DFT results

formula; case; theory; remark; Fermi contact term of the ¹¹⁹Sn hyperfine interaction [MHz]; A_dip(¹¹⁹Sn) (A∥ = A_iso + 2A_dip) [MHz]
cassiterite (SnO2); Cd atom occupying a Sn lattice site (Cd_{Sn}), charge 0, spin 1, about D2h symmetry, nucleus: Sn with 6 O at 2.06 Å, 7.07 Å from the atom with the most spin, mean of 2 alike; PBEsol on HSE06 geometries; the isotropic part lacks core polarization; 3.57; -1.94